Computed values

compound	system	theory	remark	result
the reaction cyclo[CH(SiH3)CHCHCHCH]* → (Cp)* + SiH3* on Si-terminated ZrSi2(021) (axes c < a < b)	-	r2SCAN+rVV10//rev-vdW-DF2	not checked against measurements	reaction energy (each species adsorbed separately) -0.76 eV
bond scission of adsorbed AlH(CH$_{3}$)$_{2}$ that gives AlH(CH$_{3}$)* and CH$_{3}$* on the Al-terminated (100) surface of NiAl	-	RPBE//rev-vdW-DF2	this method puts whole depositions too far uphill	reaction energy (each species adsorbed separately) -0.81 eV
elementary step HCOOH* → CHOH* + O* on Ir(211) precovered with 1.6 cyclopentadienyl groups per nm²	cell cross-section 1.82 nm^2	optB88-vdW//rev-vdW-DF2	not checked against measurements	reaction energy (each species adsorbed separately) -0.62 eV
low-density SiO$_{2}$ glass	reaction Si-O + NH3 → Si-NH2 + H-O of one molecule with one Si-O bond, one typical bond, r = 1.63 Å, θ(Si–O–Si) = 127°, nearest neighbors of attacked Si: 4 O, of leaving O: 2 Si	r2SCAN on r2SCAN+rVV10 geometries	the same calculation in r2SCAN+rVV10 missed its lab check on reaction energies; the glass is a bond-switching model	reaction energy (from the free gas and the empty glass, negative if favourable) 0.99 eV
non-crystalline SiCN hydrogenated to 21 at.% H (cell formula Si$_{46}$N$_{32}$C$_{26}$H$_{28}$)	reaction Si-C + H2 → Si-H + H-C of one molecule with one Si-C bond, at a representative 1.96 Å Si–C bond, with the attacked Si coordinated by 3 N and 1 C, and the leaving C by 4 Si at 111°, 122° and 127° to that bond	r2SCAN on r2SCAN+rVV10 geometries	the same calculation in r2SCAN+rVV10 missed its lab check on reaction energies; the glass is a bond-switching model; this glass's gap and easiest reactions may be those of defects	reaction energy (from the free gas and the empty glass, negative if favourable) 1.12 eV
otherwise H-covered 3C-SiC(001)-2×1	reaction CH3* → CH2* + H* (decomposition of an adsorbed fragment; the group's H moves to a surface Si atom that is bonded to its site) at the two atoms of one dimer (Si-CH3 and bare Si), 1.52 nm² cell	RPBE//r2SCAN+rVV10	not checked against measurements	reaction energy 0.66 eV
amorphous Si$_{44}$O$_{66}$ (SiOₓ, x = 1.5)	reaction Si-O + NH3 → Si-NH2 + H-O of one molecule with one Si-O bond, for a single 1.63 Å bond selected for its low transition-state energy, attacked Si coordinated by 3 O and 1 Si, leaving O by 2 Si, Si–O–Si angle 157°	rev-vdW-DF2 on r2SCAN+rVV10 geometries	the same calculation in r2SCAN+rVV10 missed its lab check on reaction energies; the glass is a bond-switching model	reaction energy (from the free gas and the empty glass, negative if favourable) 0.64 eV
Pd(111) with a terrace Cl coverage of 1.0 nm⁻²	etch step *PdCl + *Cl → PdCl2(g) (the Pd is an adatom, and takes Cl from the terrace), 1.05 nm^2 surface supercell	r2SCAN+rVV10	not checked against measurements; r2SCAN+rVV10's magnetism here may be an artefact	reaction energy (to the adsorbed products, before desorption) -0.31 eV
LaF3(0001)	ligand transfer F* + B(OCH3)3 → OCH3* + BF(OCH3)2, which hands OCH3 to a top La atom (originally bonded to 9 F), 1.33 nm² cell	RPBE//r2SCAN+rVV10	not checked against measurements; other bonds change too	reaction energy (from the separated reactants to the separated products) 0.53 eV; desorption energy of the gaseous product 0.02 eV
otherwise clean Si(001)-2×1 with a top layer of Ge	reaction SnH2* → SnH* + H* (decomposition of an adsorbed fragment; the group's H moves to a surface Ge atom that is two bonds from its site) bridging the two atoms of one dimer (Ge and Ge), slab area 2.36 nm² per cell	rev-vdW-DF2//r2SCAN+rVV10	not checked against measurements	reaction energy -0.57 eV
reaction ZrCp2Cl2* + AlCl2* → ZrCp2Cl* + AlCl3* on Al-terminated D023-ZrAl3(110)	-	RPBE//rev-vdW-DF2	this method puts whole depositions too far uphill	reaction energy (each species adsorbed separately) -0.22 eV
clean GaAs(111)B(2×2) slab	reaction SiH4(g) → SiH3* + H* (dissociative adsorption) at two atoms of one trimer (bare As and bare As), periodic surface cell, 1.66 nm²	HSE06-D3(BJ)//r2SCAN+rVV10	not checked against measurements; other bonds change too	reaction energy (from the separated reactants to the product) 1.09 eV
amorphous Si2N2O with 1.7 NH2, 3.4 OH and 3.4 NH per nm²	reaction NH2* + H2S → SH* + NH3 (surface group's replacement), 1.18 nm² cell	r2SCAN+rVV10	not checked against measurements; its edge-sharing tetrahedra may be unusually reactive; one patch of a glass that a learned potential made	reaction energy (from the separated reactants to the separated products) 0.00 eV
elementary step H$_{2}$* + Cl* ⟶ HCl* + H* on Cl-precovered Rh(211) at 5.6 Cl per nm²	cell cross-section 1.07 nm^2	RPBE//rev-vdW-DF2	not checked against measurements	reaction energy (each species adsorbed separately) -0.11 eV
reaction Mo(N(CH3)2)4* → Mo(N(CH3)2)3* + N(CH3)2* on Si-terminated tetragonal MoSi2(112)	-	r2SCAN+rVV10//rev-vdW-DF2	this method puts whole depositions too far uphill	reaction energy (each species adsorbed separately) -2.62 eV
reaction Ta((CH3)3CN)(N(CH3)2)N* → Ta((CH3)3CN)N* + N(CH3)2* on N-terminated ε-TaN(10-11)	-	optB88-vdW//rev-vdW-DF2	this method puts whole depositions too far uphill	reaction energy (each species adsorbed separately) 0.08 eV
decomposition of adsorbed CH$_{3}$C(C)CH to adsorbed CH$_{3}$CCH and adsorbed atomic carbon on Al/Ru-terminated RuAl(110)	-	RPBE//rev-vdW-DF2	not checked against measurements	reaction energy (each species adsorbed separately) -0.51 eV
the reaction H2* + Cl* → HCl* + H* on Si/Ti-terminated Ti5Si3(0001)	-	optB88-vdW//rev-vdW-DF2	not checked against measurements; the program warned about an electronic state	reaction energy (each species adsorbed separately) 1.40 eV
GaN(0001), with three F for every four top Ga atoms	ligand transfer F* + TiCl4 → Cl* + TiFCl3, which hands Cl to a top Ga atom (originally bonded to 3 N and 3 F), 1.40 nm² cell	RPBE//r2SCAN+rVV10	not checked against measurements; other bonds change too; the polar slab has an unscreened field	reaction energy (from the most strongly bound state found to the separated products) 0.88 eV
amorphous LaAlO$_{3}$ network	reaction Al-O + HCl → Al-Cl + H-O of one molecule with one Al-O bond, scission of one typical 1.76 Å bond, first shell of attacked Al: 4 O, of departing O: 2 Al + 1 La, O-centered angles involving this bond 120° and 134°	PBE0-D3(BJ) on r2SCAN+rVV10 geometries	the same calculation in r2SCAN+rVV10 missed its lab check on reaction energies; a learned potential made the glass; other bonds change too; the search is unsure in glasses with a metal; the molecule falls apart with no barrier; the attacked bond doesn't fully break	reaction energy (from the free gas and the empty glass, negative if favourable) 0.57 eV
clean NiO(100)	etch step *OH + *OH → *O + H2O(g) (H2O forming from OH and a neighbouring OH; once the site has reacted with 2 HF), 1.38 nm^2 surface supercell	ωB97M-V//r2SCAN+rVV10	not checked against measurements; no Hubbard U; the initial surface may have a lower form; the reference surface relaxed to a lower form	reaction energy (to the separated products) 0.98 eV
F loss from SiF$_{2}$* to give SiF* and F* on the Si-terminated (210) facet of HfSi (axis convention b < c < a)	-	r2SCAN+rVV10//rev-vdW-DF2	not checked against measurements	reaction energy (each species adsorbed separately) 0.12 eV
hydroxylated bixbyite In2O3(111), with 3.4 bridging OH per nm²	reaction O-H* + Ti(NMe2)4 → O-Ti(NMe2)3* + HNMe2 (first ligand exchange), 1.78 nm² cell	r2SCAN+rVV10	not checked against measurements; other bonds change too	reaction energy (from the separated reactants to the separated products) -1.90 eV; reaction energy (from the separated reactants to the adsorbed products, before desorption) -2.59 eV; desorption energy of the gaseous product 0.69 eV
rebonded SB-stepped Si(001)-2×1 surface (otherwise bare)	reaction GeH3* → GeH2* + H* (decomposition of an adsorbed fragment; the group's H moves to a surface Si atom that is two bonds from its site, and its Ge atom bonds to a surface Si atom that is bonded to its site) at two neighbouring rebonded atoms at a step's foot (Si-GeH3 and Si-H), periodic surface cell, 4.73 nm²	r2SCAN+rVV10	not checked against measurements; a bare dimer is flat rather than buckled in some state; its electronic state is in doubt; the steps were kept buckled, though a level form with spins is lower in some methods	reaction energy -0.83 eV